Simulation summary

According to r2SCAN, an As-on-S substitution (As_S) (site 5 of 6) in Zn4S3Te (space group Cm) (site fraction 1/12) has an a of 26.15 Å, a lattice parameter b of 3.950 Å, a c lattice constant of 6.775 Å, an average distance from the dopant site to its 4 nearest neighbors of 2.397 Å and a volume change per atom of 0.611 %.

According to r2SCAN, neutral Ge on the Mg site (Ge_Mg) in MgLaRu2Ge2 (space group P4mm) (simulation box of 24 atoms) has a mean outward displacement of first-shell atoms from the defect site of 0.007 Å and a maximum host-atom displacement of 0.077 Å.